Computed values

| Crystal | System | Method | Remark | Result |
|---|---|---|---|---|
| the reaction Al(CH3)* → Al* + CH3* on Cu(111) | - | rev-vdW-DF2 | this method puts whole depositions too far uphill | reaction energy (each species adsorbed separately) 1.15 eV |
| amorphous Si3N4 film surface with NH2 and NH site densities of 4.3 and 4.3 nm⁻², respectively | reaction N-H* + BuCHCH2 → N-(BuCHCH2·H)* (BuCHCH2 = 1-hexene), 1.16 nm² supercell | ωB97M-V//r2SCAN+rVV10 | not checked against measurements; its edge-sharing tetrahedra may be unusually reactive; one patch of a glass that a learned potential made; the slab has a lower form | reaction energy (from the separated reactants to the adsorbed products) -1.12 eV |
| surface reaction SiI2OC(CH3)(CHC(CH3)(O))(ads) → SiIOC(CH3)(CHC(CH3)(O))(ads) + I(ads) on PtSi(011) with Si termination (b < a < c setting) | - | r2SCAN+rVV10//rev-vdW-DF2 | not checked against measurements | reaction energy (each species adsorbed separately) -0.55 eV |
| clean molybdenum (110) surface | reaction tBuCOOH → C5H9O2* + H* (by C-H scission; tBuCOOH = pivalic acid), 1.12 nm² supercell | optB88-vdW//r2SCAN+rVV10 | not checked against measurements | reaction energy (from the separated reactants to the adsorbed products, with the surface annealed) -1.75 eV |
| clean TiN(100) surface | reaction MoOCl4 → MoOCl3* + Cl*, 1.16 nm² supercell | optB88-vdW//r2SCAN+rVV10 | not checked against measurements; other bonds change too | reaction energy (from the separated reactants to the adsorbed products) -5.67 eV |
| model native oxide of Mo: a-MoO3, 4.1 OH nm⁻² | reaction C3H9OSi* + H* → C3H10OSi at a full inhibitor layer of (dimethylamino)trimethylsilane (bound by SiMe3(NMe2) + H* → SiC3H9* + C2H7N; 2.7 per nm²), 1.46 nm² supercell | ωB97M-V//r2SCAN+rVV10 | r2SCAN+rVV10 missed its lab check on layers' densities and losses; one patch of a glass that a learned potential made | reaction energy (to the adsorbed products) 0.56 eV; reaction energy (to the separated products) 1.19 eV; desorption energy of the gaseous product 0.63 eV |
| bare Ru(0001) | reaction HfCp(NMe2)3 → C11H22HfN3* + H* (by C-H scission; HfCp(NMe2)3 = (cyclopentadienyl)tris(dimethylamido)hafnium) at a full inhibitor layer of methanesulfonic acid (bound by MeSO3H → CH3SO3* + ½ H2; 5.7 per nm²), 1.57 nm² cell | optB88-vdW//r2SCAN+rVV10 | not checked against measurements; a product has no bond to the surface, and might desorb; includes a rearrangement of the surface; the inhibitors move aside, over an unknown barrier | reaction energy (from the separated reactants to the adsorbed products) -1.10 eV |
| CH3CCHCCH3(a) → CH3CCHCCH2(a) + H(a) on CoSi(100)-Co/Si | - | r2SCAN+rVV10//rev-vdW-DF2 | not checked against measurements; the slab's lower magnetic state isn't used | reaction energy (each species adsorbed separately) -0.31 eV |
| transfer of one H atom from adsorbed cyclo[CH2CH2CH2CH2CH] to the surface, giving cyclo[CH2CH2CH2CHCH]*, on the silicon-terminated (111) facet of CoSi2 | - | RPBE//rev-vdW-DF2 | not checked against measurements | reaction energy (each species adsorbed separately) 0.59 eV |
| Al(C2H5)Cl(a) → Al(C2H5)(a) + Cl(a) on NiAl(110)-Al/Ni | - | rev-vdW-DF2 | this method puts whole depositions too far uphill | reaction energy (each species adsorbed separately) 0.43 eV |
| amorphous SiO2 film surface with an areal OH density of 4.1/nm² | reaction W(CO)6 → W(CO)5* + CO, 1.45 nm² supercell | rev-vdW-DF2//r2SCAN+rVV10 | not checked against measurements; one patch of a glass that a learned potential made; the slab has a lower form | reaction energy (from the separated reactants to the adsorbed products) 0.46 eV; reaction energy (from the separated reactants to the separated products) 0.54 eV; desorption energy of the gaseous product 0.09 eV |
| CH3CHCH* → CH3CCH* + H* on Co(0001) | - | optB88-vdW//rev-vdW-DF2 | not checked against measurements | reaction energy (each species adsorbed separately) -0.65 eV |